Calculated properties

NaBH4 (Cmcm, orthorhombic)
functional: PET-MAD-S 1.6 (machine-learned potential)
volume: 9.8 A^3/atom